Q: What does PBEsol give for the SrCa3Cu4(11-20) surface [P3m1, no. 156] (slab thickness = 10.4 Å) (remark: doubtful)?
A: The density of states within about 0.2 eV of the Fermi level is 0.624 states/eV per atom.

Task: estimate the r2SCAN result for the Ti3Se4(110) surface [C2/m, no. 12] (slab thickness = 13.3 Å).
Answer: work function 4.54 eV

Task: estimate the r2SCAN result for SnGeSi4 [P3m1].
Answer: lattice constant a 4.000 Å and lattice constant c 19.73 Å

Q: What does PBEsol give for chalcopyrite CdSiAs2?
A: The volume is 23.8 Å³/atom.

Task: estimate the PBEsol result for Bi substituting for Cd in CdZn4O5 [I-4m2] (1 in 5).
Answer: substitution energy 0.86 eV

Q: What does PBEsol give for Ti2WMoC4 [C2/m, no. 12]?
A: The energy of formation is -0.53 eV/atom.

Q: What does optB88-vdW give for BaTa2S6 [C2/m, no. 12] (remark: doubtful)?
A: The hole mass (harmonic mean over directions) is 0.553 m_e.

Task: estimate the HISS+SOC result for the Cd2ZnS2Te(010) surface [Cm, no. 8] (slab thickness = 4.1 Å).
Answer: electron affinity 3.12 eV

Q: What does mTASK give for the (100) surface of Rb2HOBr [P21/m] (13.1 Å film) (remark: doubtful: the result may have an error that comes from the set-up or the analysis)?
A: The calculated band gap is 4.12 eV.

Task: estimate the HSE06 result for the (11-20) surface of NiAgCu4Al2 [R3m] (4.1 Å film) (remark: doubtful: it includes the strain energy of another functional's geometry).
Answer: surface energy 1.26 J/m2

Task: estimate the PBEsol result for the Fe4Co(10-11) surface [P-3m1, no. 164] (slab thickness = 8.4 Å) (remark: doubtful).
Answer: surface energy 3.45 J/m2

Q: What does PBEsol give for the K2CdGeSe4(100) surface [I-42m, no. 121] (slab thickness = 4.0 Å)?
A: The calculated band gap is 2.09 eV.